First-principles data

[DFT (PBEsol)] TaTiMn4B2 (Amm2), 1 + 1 superlattice: volume per atom = 10.5 Å³/atom
[PET-OMat-S (machine-learned potential)] ordered Pd2Al1.5Ga1.5 (P2/m), 1 + 1 superlattice: volume per atom = 16.6 Å³/atom
[HISS] Ba2Co3Rh3Pb4 (P6/mmm), 2 + 2 superlattice (remark: doubtful): volume per atom = 23.0 Å³/atom
[DFT (PBEsol)] Fe4InGa (P-3m1), 2 + 2 superlattice: volume per atom = 13.0 Å³/atom
[DFT (PBEsol)] ordered Si0.5Ge0.5O2 (P2221), 4 + 4 superlattice: volume per atom = 15.5 Å³/atom
[DFT (PBEsol)] CuNiZn2Ge (P2/m), 1 + 1 superlattice: volume per atom = 13.7 Å³/atom
[DFT (LDA)] Pd2Pt2NiCu3 (P4/mmm), 2 + 2 superlattice: volume per atom = 12.7 Å³/atom
[GFN1-xTB (tight binding)] Pb3SnSe4 (C2/m): volume per atom = 25.0 Å³/atom
[DFT (PBEsol)] BaAg2SbAs (P4/mmm), 2 + 2 superlattice: volume per atom = 24.6 Å³/atom
[hybrid DFT (HSE06)] Ag2CuNiIn4 (P-6m2), 1 + 1 superlattice: volume per atom = 19.1 Å³/atom
[DFT (r2SCAN)] ZnCdGa2O5 (R3m), 1 + 1 superlattice: volume per atom = 11.8 Å³/atom
[PET-MAD-S 1.6 (machine-learned potential)] Cd3MgSe4 (R3m): volume per atom = 28.2 Å³/atom
[Stillinger-Weber (force field)] ordered CdSe0.5S0.5 (P3m1), 1 + 1 superlattice: volume per atom = 26.2 Å³/atom
[PET-MAD-S 1.6 (machine-learned potential)] ZnIn2GeAs4 (I-42m): volume per atom = 25.4 Å³/atom
[PET-OMat-S (machine-learned potential)] Sr4Pt2AuZn (P-6m2): volume per atom = 35.0 Å³/atom
[MACE-MPA-0 (machine-learned potential)] ordered In0.5Ga0.5P (Cmmm), 1 + 1 superlattice: volume per atom = 25.1 Å³/atom
[OFR2] MgHf2C (R-3m): volume per atom = 17.7 Å³/atom
[DFT (r2SCAN)] PdAuNiSn2 (P3m1): volume per atom = 18.4 Å³/atom
[hybrid DFT (HSE06)] Cr6SnGe (P-3m1), 2 + 2 superlattice: volume per atom = 13.1 Å³/atom
[DFT (r2SCAN)] TaMnNi2 (I4/mmm): volume per atom = 12.7 Å³/atom
[r²SCAN+SOC] TiTaCu (P4/nmm): volume per atom = 15.5 Å³/atom
[DFT (PBEsol)] NbMo4 (I4/m): volume per atom = 15.7 Å³/atom
[DFT (PBEsol)] LaYMgGa (P4mm): volume per atom = 25.9 Å³/atom
[PET-MAD-S 1.6 (machine-learned potential)] Mo6AlPt (Pm-3), 1 + 1 superlattice: volume per atom = 15.3 Å³/atom
[BEEF-vdW] Ta6AgAu (P4/mmm), 2 + 2 superlattice: volume per atom = 18.2 Å³/atom
[DFT (r2SCAN)] Li3AgH4S4 (P2): volume per atom = 16.2 Å³/atom
[hybrid DFT (HSE06)] BaSrCaMgCd2Sb2As2 (Cm), 2 + 2 superlattice: volume per atom = 28.9 Å³/atom
[DFT (PBEsol)] TiNi2Pt2 (P2/c), 2 + 2 superlattice: volume per atom = 13.3 Å³/atom
[DFT (r2SCAN)] AlGaSe3 (Pmm2), 1 + 1 superlattice: volume per atom = 25.3 Å³/atom
[DFT (r2SCAN)] Mg2HgAs2 (P3m1): volume per atom = 21.7 Å³/atom
[r²SCAN-L] Cr4Ga (I4/m): volume per atom = 11.8 Å³/atom
[DFT (PBEsol)] TaW2 (Fd-3m): volume per atom = 17.0 Å³/atom